First-principles data

Within r2SCAN+rVV10, Y3TaO7(110) [C222_1] grown on LaVO4(001) [P2_1/c] is found to have a work of separation of 1.58 J/m², a shortest distance across of 2.03 Å and an interface dipole of -1.06 eV.
Within r2SCAN+rVV10 with HSE06 band edges, Pnma CaSc2O4(001) on Fm-3m ZrO2(111) is found to have a valence offset (film less substrate) of 0.0728 eV and a conduction offset (film less substrate) of 0.274 eV.
Within r2SCAN+rVV10, BaF2(110) [Fm-3m] grown on RuSb2(010) [Pnnm], fit 2 is found to have a work of separation of 0.290 J/m², a shortest distance across of 2.15 Å and an interface dipole of -1.76 eV.
Within r2SCAN+rVV10 with HSE06 band edges, the PdSi(011) [Pnma]/Dy2O3(110) [Ia-3] contact (remark: this method failed a lab check: a barrier's change between two metals on one substrate; 4f levels left out) is found to have an electron barrier of 1.66 eV and a hole barrier of 3.83 eV.
BeO(0001)A [P6_3mc] grown on MoS2(0001) [R3m] was studied in r2SCAN+rVV10, where its work of separation equals 0.377 J/m², its shortest distance across equals 3.02 Å and its interface dipole equals 0.0747 eV.
Co2MnSi(110) [Fm-3m] grown on B6As(01-12) [R-3m] was studied in r2SCAN+rVV10, where its shortest distance across equals 2.03 Å and its interface dipole equals 0.229 eV.
Within a dielectric-dependent hybrid + SOC, La0.5Bi0.5GaO3/La0.5Y0.5GaO3 on La0.5Y0.5GaO3(001) is found to have a hole barrier from the first layer into the second of 0.955 eV, a calculated first layer's gap of 3.99 eV and a calculated second layer's gap of 6.12 eV.
PdHfO4 (space group Pnc2) was studied in HSE06, where its calculated least direct gap equals 2.07 eV.
Within r2SCAN+rVV10, a WSSe/MoSe2 heterobilayer is found to have a binding energy of 17.5 meV/Å², a spacing of 3.54 Å and an interface dipole of -0.0316 eV.
Bi3Se4(0001) [R-3m] grown on SnO2(101) [P4_2/mnm] was studied in r2SCAN+rVV10 (remark: this method failed a lab check: work of separation), where its work of separation equals 0.699 J/m².
the MoTe2(001) [P2_1/m]/CaSe(100) [Fm-3m] contact, fit 2 was studied in r2SCAN+rVV10 with HSE06 band edges (remark: this method failed a lab check: a barrier's change between two metals on one substrate), where its electron barrier equals 2.32 eV and its hole barrier equals 0.530 eV.
Within r2SCAN+rVV10 with HSE06 band edges, Sr2TiO4(001) [I4/mmm] with a CaTiO3(010) [Pnma] overlayer is found to have a valence offset (film less substrate) of 0.0480 eV and a conduction offset (film less substrate) of 0.440 eV.
TaS2(0001) [P6_3/mmc] grown on Al(111) [Fm-3m] was studied in r2SCAN+rVV10, where its work of separation equals 1.12 J/m², its shortest distance across equals 2.48 Å and its contact potential equals 1.95 eV.
Within r2SCAN+rVV10, In(101) [I4/mmm] grown on ZnSe(110) [F-43m] is found to have a shortest distance across of 2.66 Å and an interface dipole of -0.812 eV.
Ti(10-10) [P6_3/mmc] grown on BaS(100) [Fm-3m] was studied in r2SCAN+rVV10, where its shortest distance across equals 2.44 Å and its interface dipole equals 1.86 eV.
Li2SrHfO4(001) surface (space group I-42m) was studied in r²SCAN, where its surface energy equals 0.80 J/m².